r²SCAN with HSE06 band edges predicts that interstitial H in Y5ScN6 in C2/m (in the growth that favours it most) has an energy of defect formation with the Fermi level at the gap centre of 0.44 eV.

r²SCAN with HSE06 band edges gives a Ni substitutional on Ta in Ca2Ta2O7 in C2/m, monoclinic (in the growth that favours it most) (remark: further charges may be stable) an energy of defect formation with the Fermi level at the gap centre of 2.22 eV.